First-principles data

alpha-quartz SiO2, C_Si-N_O associate, charge 0, spin 1/2, about C1 symmetry, nucleus: O with 1 C at 1.39 Å and 1 Si at 1.64 Å, 2.29 Å from the atom with the most spin by hybrid DFT (HSE06) => isotropic ¹⁷O hyperfine constant A_iso -2.71 MHz, ¹⁷O anisotropic HFCC A_aniso (A∥ = A_iso + 2A_aniso) -6.54 MHz, e²qQ/h for ¹⁷O -10.3 MHz, nuclear quadrupole coupling asymmetry η 0.20, Voronoi atomic spin population ρ 0.032 electrons, PAW-sphere s spin population of the atom 0.001 electrons
monoclinic HfO2 in P21/c, C on O's site, charge +3, spin 1/2, on the O site with 3 Hf at a mean 2.08 Å, about C1 symmetry, nucleus: O with 4 Hf at 2.12 to 2.28 Å, 2.52 Å from the atom with the most spin by DD-PBE0 on HSE06 geometries => isotropic ¹⁷O hyperfine constant A_iso -12.9 MHz, ¹⁷O anisotropic HFCC A_aniso (A∥ = A_iso + 2A_aniso) -3.37 MHz, e²qQ/h for ¹⁷O -1.06 MHz, Voronoi atomic spin population ρ 0.025 electrons